Computed values

compound & symmetry & functional & VB1–VB2 splitting in the spin channel of the VBM [eV] \\
\hline
InCoRbF$_{6}$ & C2/c, No. 15 & r2SCAN+U & 0.16 \\
MnHC$_{2}$O$_{3}$ & P2$_{1}$/c, No. 14 & DFT-r2SCAN & 0.02 \\
Cs2Br5Cl12 & C2/m & r2SCAN+rVV10 & 0.00 \\
NiH$_{2}$F$_{6}$ & C2/c, No. 15 & r2SCAN+U & 0.01 \\